low quartz (silicon(IV) oxide), complex formed by a magnesium dopant on a silicon site and a missing oxygen atom, net magnetization 0 μB (q = 0), 1 μB (q = -1), metastable geometry for q = -1 by HSE06 (remark: such energies were too low in their lab check) → vertical photoionization energy (electron release from charge -1) 5.26 eV, vertical emission energy if radiative (hole capture at charge -1) 2.56 eV
cubic MgO (magnesium monoxide) (space group Fm-3m, #225), hydrogen at an interstitial site, spin state with total moment 0 μB for defect charge +1 and 1 μB for defect charge 0 by r2SCAN (remark: one charge is never the lowest (negative U); such energies were too low in their lab check) → vertical photoionization energy (electron release from charge 0) 4.70 eV, vertical emission energy if radiative (hole capture at charge 0) 0.99 eV
HfZrO4 (hafnium zirconate) (space group Pc, #7), oxygen interstitial, spin state with total moment 1 μB for defect charge +1 and 0 μB for defect charge 0 by r2SCAN (remark: one charge is never the lowest (negative U); the host also self-traps holes; such energies were too low in their lab check) → vertical photoionization energy (hole release from charge +1) 1.17 eV
cubic yttrium sesquioxide, hydrogen at an interstitial site, net magnetization 1 μB (q = 0), 0 μB (q = -1), metastable geometry for q = 0 by r2SCAN (remark: one charge is never the lowest (negative U); the host also self-traps holes; such energies were too low in their lab check) → vertical photoionization energy (hole release from charge 0) 2.53 eV
bixbyite In2O3 (space group Ia-3), Te on O's site, net spin 0 μB at charge +4 and 1 μB at charge +3 by HSE06 (remark: it has rearranged away from the named sites; one charge is never the lowest (negative U); such energies were too low in their lab check) → vertical photoionization energy (electron release from charge +3) 1.80 eV
4H-carborundum (space group P63mc, #186), complex formed by a missing silicon atom and fluorine at an interstitial site, at a cubic (k) Si lattice site, total spin moment 1 μB in the -2 charge state and 0 μB in the -3 charge state by HSE06 (remark: such energies were too low in their lab check) → vertical photoionization energy (electron release from charge -3) 0.64 eV, vertical emission energy if radiative (hole capture at charge -3) 2.51 eV
anatase (titanium(IV) oxide), zinc dopant on a titanium site, spin state with total moment 2 μB for defect charge +2 and 1 μB for defect charge +1 by r2SCAN (remark: the same atoms are lower as another defect; one charge would lose its carrier to a band; the host also self-traps holes; such energies were too low in their lab check) → vertical photoionization energy (hole release from charge +2) 0.97 eV
hexagonal lanthanum sesquioxide, chromium dopant on a lanthanum site, spin state with total moment 1 μB for defect charge +2 and 2 μB for defect charge +1 by r2SCAN (remark: the host also self-traps holes; such energies were too low in their lab check) → vertical photoionization energy (hole release from charge +2) 2.16 eV
sapphire (aluminum(III) oxide), complex formed by a hafnium dopant on an aluminum site and hydrogen at an interstitial site, net magnetization 1 μB (q = -1), 0 μB (q = -2), metastable geometry for q = -1 by HSE06 (remark: such energies were too low in their lab check) → vertical photoionization energy (electron release from charge -2) 2.97 eV, vertical emission energy if radiative (hole capture at charge -2) 5.14 eV
alpha-quartz GeO2 (space group P3121), F on O's site, net spin 1 μB at charge 0 and 0 μB at charge -1, in a metastable form at charge 0 by HSE06 (remark: one charge is never the lowest (negative U); it has rearranged away from the named sites; such energies were too low in their lab check) → vertical photoionization energy (electron release from charge -1) 4.09 eV, vertical emission energy if radiative (hole capture at charge -1) 1.49 eV
wurtzite gallium mononitride (space group P63mc, #186), complex formed by a phosphorus dopant on a nitrogen site and a missing gallium atom, spin state with total moment 0 μB for defect charge -1 and 1 μB for defect charge -2 by r2SCAN (remark: the same atoms are lower as another defect; such energies were too low in their lab check) → vertical photoionization energy (electron release from charge -2) 1.07 eV, vertical emission energy if radiative (hole capture at charge -2) 1.30 eV
monoclinic hafnium(IV) oxide, complex formed by a zirconium dopant on a hafnium site and a zirconium dopant on a hafnium site, spin state with total moment 0 μB for defect charge 0 and 1 μB for defect charge -1 by r2SCAN (remark: one charge would lose its carrier to a band; such energies were too low in their lab check) → vertical photoionization energy (electron release from charge -1) 0.74 eV